Simulation summary

formula, space group, case, functional, remark, result
reaction cyclo[CH(SiH2)CHCHCHCH]* → (Cp)* + SiH2* on CoSi(100), -, -, non-spin-polarized r2SCAN+rVV10//rev-vdW-DF2 in VASP, the same calculation in rev-vdW-DF2 missed its lab check; these minima needn't be the lowest, forward activation energy from the local minimum immediately preceding the transition state 0.567 eV; reverse Ea from the product-side minimum next to the TS 0.239 eV
α-Al2O3, R-3c, "Ce on Al's site, charge +1, no free-carrier scattering, 1e20 defects/cm³", PBEsol (partly with r2SCAN force constants) + T-matrix and Boltzmann transport, the same calculation in r2SCAN missed its lab check on dopants that give free carriers; the defect's scattering is probably a little low, average rate of phonon scattering by defects at 2 THz from bond-stiffness changes alone 0.94 ns⁻¹; average rate of phonon scattering by defects at 3 THz from bond-stiffness changes alone 5.6 ns⁻¹; average rate of phonon scattering by defects at 4 THz from bond-stiffness changes alone 27 ns⁻¹; average rate of phonon scattering by defects at 6 THz from bond-stiffness changes alone 170 ns⁻¹; average rate of phonon scattering by defects at 8 THz from bond-stiffness changes alone 160 ns⁻¹; average rate of phonon scattering by defects at 12 THz from bond-stiffness changes alone 170 ns⁻¹
monoclinic HfO2, P21/c, "F on O's site next to a vacancy of O, charge 0, spin 1/2, on the O site with 4 Hf at a mean 2.20 Å and the O site with 3 Hf at a mean 2.08 Å, about C1 symmetry, nucleus: Hf with 5 O at 2.09 to 2.22 Å and 1 F at 2.21 Å, with the most spin", DD-PBE0 on HSE06 geometries, "hardly checked against measurements for such a metal; the orbital term is left out, and may be large; the isotropic part lacks core polarization", isotropic hyperfine coupling constant of ¹⁷⁷Hf -12.2 MHz; b(¹⁷⁷Hf) in A∥ = a + 2b 8.35 MHz
Rh(EtCp)(chd) adsorbed on Rh(211), -, "chd: 1,3-cyclohexadiene", detailed balance with unit sticking on optB88-vdW//rev-vdW-DF2, the same calculation in rev-vdW-DF2 missed its lab check on binding energies, log10(k_des/s⁻¹) at 200 °C -20.1; log10(k_des/s⁻¹) at 300 °C -13.3; log10(k_des/s⁻¹) at 400 °C -8.6
amorphous In-Zn-O with In:Zn = 1:1, -, "O atom (bonded to 3 In and 1 Zn; 3.36 Å from the defect) at an O vacancy holding one H (charge +1; as H on metal; the missing O was bonded to 4 In; nearest metals In at 2.1 Å, In at 2.2 Å, In at 2.2 Å, In at 2.4 Å and Zn at 3.5 Å)", r²SCAN, "not checked against measurements; a learned potential made the glass; without the cell's charged background, about 0.2 eV higher per unit of positive charge; with the core hole its sign may differ", initial-state O 1s core-level binding energy shift relative to the O average in the defect-free film -0.23 eV; change in the atom's initial-state O 1s binding energy on introducing the defect -0.02 eV
clean NiSi(010) surface (indexed in Pnma with b as the shortest axis), -, "F atom (in F3S; bonded to S; one of 3 alike) of reacted SF6 (split into F3S (on Ni) and 3 × F (on Si)), areal coverage of 0.89 per square nanometer", r2SCAN ΔSCF on r2SCAN+rVV10 geometries, "its lab check passed, but had no case like this; the thin slab distorts; the surface is metastable, as it has a lower form; other products may be lower", F 1s core-level binding energy relative to EF (calibrated against one experimental peak) 686.48 eV
"amorphous multicomponent oxide with In, Ga and Zn cations in a mole ratio of 4:1:1", -, "In atom (neighbours O at 2.07, 2.09, 2.10, 2.19, 2.27 and 2.52 Å; nearest metal Zn at 3.03 Å; 4.99 Å from the defect) at an O vacancy (charge +1; the missing O was bonded to 1 In, 1 Ga and 2 Zn; nearest metals Ga at 1.7 Å, Zn at 2.3 Å, In at 2.4 Å, Zn at 2.5 Å and Zn at 3.3 Å)", r²SCAN, a learned potential made the glass; it may ionize in a larger cell; this form is never the stable one in HSE06, site-projected s spin magnetisation (PAW sphere) 0.005 electrons; p-electron spin moment of the atom within its PAW sphere 0.003 electrons; on-site d spin population (PAW sphere) 0.001 electrons
hcp Ru(0001) / 4 atomic planes of hcp Ti(0001) / fcc Rh(111) junction, -, "layers given from bottom to top, coincidence supercell of 16:13:16 surface cells, strain ≤ 1.2%, close-packed directions rotated by 14° then 14° from one crystal to the next", r2SCAN + Landauer transport, this method missed its lab check on sharp joins of pure metals; an idealized interface, ASR (area-specific resistance) 2.11 fΩ m²; mean probability of electron backscattering into the lower Ru for incidence from that side 77.6 %; mean probability of electron backscattering into the upper Rh for incidence from that side 82.7 %; Landauer conductance per unit cross-sectional area 0.3796 ×10¹⁵ S/m²
gas-phase reaction Ti(NEtMe)(OMe)3 → TiH(OMe)3 + MeN=CHMe, -, -, transition-state theory on CCSD(T)//PBE0-D3(BJ), not checked against measurements, log10(k∞/s⁻¹) at 200 °C -7.3; log10(k∞/s⁻¹) at 300 °C -3.8; log10(k∞/s⁻¹) at 400 °C -1.3
gas-phase dissociative electron attachment e⁻ + CoCl2(OMe2) → CoCl(OMe2) + Cl⁻, -, -, B2GP-PLYP-D3(BJ)//ωB97X-D3(BJ), not checked against measurements; spin-contaminated, thermodynamic energy threshold E_thr at 0 K 0.16 eV
C2H2* → CHC* + H* on Co(0001), -, -, r2SCAN+rVV10//rev-vdW-DF2, the same calculation in rev-vdW-DF2 missed its lab check, activation energy (Ea) relative to the adsorbed reactant state 1.16 eV; transition-state energy referenced to the vapor-phase reactant -1.95 eV
low-density a-InGaZnO4 model with ρ = 5.53 g·cm⁻³, -, "Ga atom (bonded to 4 O; 3.56 Å from the defect) at interstitial H (charge -1; as H on metal; nearest metals Zn at 1.6 Å, Zn at 1.7 Å, Zn at 2.9 Å, Zn at 3.1 Å and In at 3.3 Å)", HSE06 on r2SCAN geometries, such values missed their lab check; a learned potential made the glass; usually not the lowest form at this charge, ⁷¹Ga NMR quadrupolar coupling parameter C_Q 19.7 MHz